## monoclinic AgMgPt8 (C2/m)
DFT (PBE) results
magnetization M: 0.00 μ_B/atom

## tetragonal Rb2Si12Yb5 (P-4m2)
r2SCAN+rVV10 results
volume: 23.2 Å3/atom

## hexagonal Ac3Li2Rh7 (P6_3/mmc)
r2SCAN meta-GGA results
magnetization M: 0.00 μ_B/atom

## orthorhombic CaCsF7Hf (Pbcm)
r2SCAN meta-GGA results
calculated energy band gap: 7.34 eV

## tetragonal In5NdRh (P4/mmm)
DFT (PBEsol) results
ΔE_f: -0.50 eV atom⁻¹

## antiperovskite OSnSr3 (Pm-3m)
DFT (PBE) results
volume: 27.7 Å3/atom

## orthorhombic CoGeLa2 (Pmmn)
r2SCAN meta-GGA results
ΔE_f: -0.44 eV atom⁻¹

## rhombohedral AsB2NaO6 (R-3), metal: Na
r2SCAN meta-GGA results
cathodic limit vs. Na: 3.05 V
gravimetric sodium storage capacity in the initial reduction step: 71 mAh/g
oxidative stability limit versus sodium: 3.72 V
theoretical Na capacity of the first oxidation plateau: 93 mAh/g

## alpha-ZrNCl (Pmmn), (001) surface
HSE06, with the vacuum from r2SCAN+rVV10 results
HSE06 ionisation potential (IP): 7.21 eV
HSE06 electron affinity of the most stable surface: 4.29 eV

## hexagonal B2Rh3Y (P6/mmm)
r2SCAN meta-GGA results
magnetization M: 0.00 μ_B/atom

## orthorhombic CuLa2Si2 (Cmcm)
r2SCAN meta-GGA results
volume: 23.2 Å3/atom

## rhombohedral S2SeTa2 (R3m)
r2SCAN+rVV10 results
ΔE_f: -1.16 eV atom⁻¹

## orthorhombic CdCu2O4 (Fddd)
r2SCAN meta-GGA results
volume: 12.4 Å3/atom

## SrScSn (I4/mmm)
r2SCAN meta-GGA results
ΔE_f: -0.69 eV atom⁻¹

## TiCoGe (P-62m)
r2SCAN meta-GGA results
ΔE_f: -0.57 eV atom⁻¹

## CoP (Pnma)
r2SCAN meta-GGA results
site magnetic moment (max.): 0.31 μ_B
saturation magnetisation μ_0M_s: 0.15 T
unsigned degree of spin polarisation at E_F: 53 %
energy gain of the FM state over the most stable alternative spin configuration: 7 meV per magnetic atom